intermetallic MnIr₆In₅ in Cmmm
functional: r2SCAN
resistivity times mean free path along worst axis: 30.8 ×10⁻¹⁶ Ω m²
spin polarisation of current: 9 %